Calculated properties

cubic diamond (carbon), C vacancy paired with a C vacancy, charge 0, spin 1, about C2 symmetry, nucleus: C with 4 C at 1.54 to 1.55 Å, 4.44 Å from the atom with the most spin, mean of 2 alike / DD-PBE0 on HSE06 geometries (remark: the ground state is unsure; may be spin-contaminated) / A$_{iso}$(¹³C) 11.9 MHz / anisotropic ¹³C HFC A$_{aniso}$ (A∥ = A$_{iso}$ + 2A_aniso) 1.77 MHz / spin-up minus spin-down electron count in the atom's Voronoi cell 0.027 electrons
4H-silicon carbide, C self-interstitial paired with substitutional B on the C site, 4H polytype, charge 0, spin 1/2, on the quasi-cubic site of C, about Cs symmetry, nucleus: C with 1 B at 1.39 Å and 2 Si at 1.77 Å, with the most spin / PBEsol on HSE06 geometries (remark: this charge is never the stable one) / A$_{iso}$(¹³C) 44.5 MHz / anisotropic ¹³C HFC A$_{aniso}$ (A∥ = A$_{iso}$ + 2A_aniso) 36.2 MHz / spin-up minus spin-down electron count in the atom's Voronoi cell 0.375 electrons